Computed values

Calculations on Co2TaTe2 [Pnma] with r2SCAN+rVV10, from the Fermi surface yield a mean plasma energy ħω_p of 3.23 eV.